DFT results

When Fe2P2O7 (P21/c) is calculated with HSE06 hybrid DFT, the largest atomic spin magnetic moment is 3.710 μ_B.
When As₄GeS₈ (F4̄3m) (P = 3 GPa) is calculated with rSCAN, the median photon energy hν for optical transitions is 3.894 eV.
When IrRhNi₄Al₆ (I4mm) is calculated with PET-OMat-S (machine-learned potential), the lowest q = 0 optical phonon frequency ν_opt (minus sign if imaginary) is 109.3 cm-1.
When Ca₃GeSe₄ (P4/mmm) is calculated with r2SCAN meta-GGA, the bulk elastic modulus is 54 GPa.
We ran DFT (PBEsol) on BaCu₂InSe₃S (Cm) (uniaxial [010] strain of -1.5%) and found that its cell volume per atom is 23.7 Å³/atom.
We ran HSE12s on Ni10HgAu (C2/m) (remark: doubtful: the cells may be in different spin or electronic states, so their differences needn't come from the stated change) and found that its near-Fermi-level density of states (DOS, window half-width ≈ 0.4 eV) is 0.223 states/eV per atom, its DOS spin polarization near EF is -10.95 % and its largest atomic spin magnetic moment is 1.076 μ_B.
When ordered Pt₂CuIn₀.₅Ga₀.₅ (I4/mmm) is calculated with DFT (PBEsol), the ΔEf is -0.42 eV/atom.
When Pd3Ni3Ag2AuSn6 (R3) (-1% biaxial strain in the (10-10) plane) is calculated with HSEsol, the calculated energy gap is 0.00 eV.
When Pb₂LaTaO₆ (R3̄) is calculated with r2SCAN meta-GGA, the polycrystalline shear modulus in the Voigt-Reuss-Hill approximation is 40.43 GPa, the Young's modulus (Voigt–Reuss–Hill average) is 107.3 GPa, the elastic stiffness coefficient c11 is 165.9 GPa, the elastic stiffness coefficient c12 is 99.06 GPa and the elastic stiffness coefficient c13 is 66.41 GPa.
We ran r2SCAN meta-GGA on Li2SnF6 (P321) and found that its ε(0) is 6.7.
We ran DFT-LDA on ordered ScSn₀.₅Ge₀.₅SbTe₄ (Pm) (remark: doubtful: it includes the strain energy of another functional's geometry) and found that its ΔEf is -0.52 eV/atom.
When KSnAs (P6₃mc) (under biaxial strain of -2% in the (101̄0) plane) is calculated with r2SCAN meta-GGA, the effective mass of electrons is 0.11 m0.
We ran r2SCAN meta-GGA on IrHgS₄ (P2/m) and found that its mass density is 7.328 g/cm³, its nearest-neighbor distance averaged over all atoms is 2.306 Å, its lattice parameter a is 4.503 Å, its lattice parameter b is 3.645 Å, its c-axis lattice parameter is 7.240 Å and its conventional unit cell angle β is 96.45 deg.
When Si₄H₈N₂S₂ (C2/c) (under biaxial strain of -3% in the (100) plane) is calculated with HSE06 hybrid DFT, the calculated energy gap is 4.38 eV.
When CdPd₅Zn₂ (I4/mmm) is calculated with DFT (PBEsol), the near-Fermi-level density of states (DOS, window half-width ≈ 0.4 eV) is 0.360 states/eV per atom.
When As₂O₃ (P4̄2₁c) is calculated with r2SCAN meta-GGA, the hole effective mass (harmonic mean over directions) is 2.026 m0, the polycrystalline shear modulus in the Voigt-Reuss-Hill approximation is 11.10 GPa, the Young's modulus (Voigt–Reuss–Hill average) is 26.46 GPa, the elastic stiffness coefficient c11 is 16.79 GPa and the elastic stiffness coefficient c12 is 4.10 GPa. In experiments on As2O3 (amorphous), the shear modulus is 4.5 GPa and the Young's modulus is 11.9 GPa.